surface step Ta(CH3)3Cl2* + H* → Ta(CH3)3Cl* + HCl* on the Si-terminated TaSi2(10-12) surface carrying 13.8 preadsorbed H per nm², surface cell area 1.53 nm² / rev-vdW-DF2 (remark: the layer rearranges into a higher form than its reference, and a lower one may exist) / r(Ta···Cl) of the scissile bond in the transition structure: 3.67 Å / Cl-H bond length in the transition state (forming bond): 1.38 Å / ν_imag of the transition state (magnitude, slab frozen): 52 cm⁻¹ / net atomic Bader charges summed over the adsorbate in the transition state: 0.37 e / zero-point vibrational energy correction to the forward reaction barrier: -0.12 eV